Q: What does r²SCAN+rVV10 give for a near-interfacial O-DB (backed by 2 Hf, H added) in the amorphous HfO₂/1L-WSe₂ stack (1.5 Å into the amorphous HfO2 from interface 1) (remark: one site in one model; a lower structure may be missing; not checked against measurements)?
A: The binding energy (positive if bound) relative to interstitial H 5.3 Å into the amorphous HfO2 (Fermi level at the VBM of monolayer WSe2) is 0.95 eV, the binding energy (positive if bound) relative to interstitial H 5.3 Å into the amorphous HfO2 (Fermi level at mid-gap of monolayer WSe2) is 0.95 eV and the binding energy (positive if bound) relative to interstitial H 5.3 Å into the amorphous HfO2 (Fermi level at the CBM of monolayer WSe2) is 0.67 eV.